- monoclinic Cs3Rb2AtO6 (C2/m, no. 12): r2SCAN meta-GGA effective mass of electrons at an angle of 15° to the crystallographic c axis 0.69 m₀, electron mass in a direction 15° away from the perpendicular to the b–c plane 0.80 m₀, electron effective mass along the b axis 0.89 m₀
- orthorhombic K2Be(C2O4)2 (potassium beryllium oxalate) (Pnma, no. 62): r2SCAN meta-GGA m_e*[001] 15 m₀, electron m* (∥ a) 19 m₀, electron effective mass along the b axis 25 m₀
- monoclinic CaH4I2O10·4H2O (C2/c, no. 15): r²SCAN+rVV10 electron mass 17° off the a-axis 0.78 m₀, effective mass of electrons at an angle of 17° to the normal of the ab plane 0.94 m₀, electron effective mass along the b axis 1.0 m₀
- trigonal NaBaAsF6 (P312, no. 149): r2SCAN meta-GGA in-plane (ab) electron effective mass 1.2 m₀, m_e*[001] 1.4 m₀
- monoclinic C11H14N2O7S (P21, no. 4): r²SCAN+rVV10 electron effective mass along the b axis 12 m₀, electron m* (∥ a) 27 m₀
- triclinic KGaGe2F8 (P-1, no. 2): r²SCAN+rVV10 conduction-band effective mass at 23° from [10−1] 0.65 m₀, effective electron mass along a direction 11° from [010] 0.79 m₀, conduction-band effective mass at 14° from [101] 1.1 m₀
- trigonal LaCu2InO4 (P-3m1, no. 164): r2SCAN meta-GGA in-plane (ab) electron effective mass 0.37 m₀, m_e*[001] 2.5 m₀
- orthorhombic RbNaAu2Se2 (Amm2, no. 38): r²SCAN+rVV10 electron m* (∥ a) 0.22 m₀, electron effective mass along the b axis 0.62 m₀, m_e*[001] 0.75 m₀